Computed values

- an O vacancy in amorphous Al-Sn-Zn oxide (Al:Sn:Zn = 1:2:4), Fermi level at the conduction band minimum, against ½O2: DD-PBE0 (remark: a learned potential made the glass; not checked against measurements) site-to-site variation (standard deviation) of ΔH<sub>f</sub> for the defect with charge +2 0.77 eV, site-to-site variation (standard deviation) of ΔH<sub>f</sub> for the defect with charge 0 0.39 eV
- N on O's site in amorphous Ga-Zn oxide (Ga:Zn = 1:2), Fermi level at the conduction band minimum, against ½N2 and ½O2: r2SCAN meta-GGA (remark: a learned potential made the glass; not checked against measurements, and a related check on crystals missed) site-to-site variation (standard deviation) of ΔH<sub>f</sub> for the defect with charge +1 0.47 eV, site-to-site variation (standard deviation) of ΔH<sub>f</sub> for the defect with charge -1 0.31 eV